Calculated properties

## Y6CoO12 (R-3), on the lattice of Sc6CoO12
DFT (PBEsol) results
calculated E_gap: 0.00 eV

## Zr₄CSb₂P (P3̄m1)
r2SCAN meta-GGA results
average volume per atom: 19.6 Å3/atom